First-principles data

Q: What does vdW-DF3-opt1 give for CuAg2Si (#123)?
A: The volume per atom is 15.2 Å3/atom.

Task: estimate the BEEF-vdW result for Cs2AuCl (Cmcm) (+2.4% biaxial strain in the (001) plane) (remark: doubtful: it relaxed to a cell whose proportions differ from the given one's by over 8%).
Answer: volume per atom 48.6 Å3/atom